Q: What does r²SCAN+rVV10 give for HfI4/Cu2O(111), clean surface (coverage 0.81 per nm², reacted: CuHfI4 (with Cu from the surface, on Cu and O)) (remark: not checked against measurements; the surface is metastable, as it has a lower form; other products may be lower)?
A: The reactive adsorption energy from the gas (negative if exothermic) is -5.32 eV.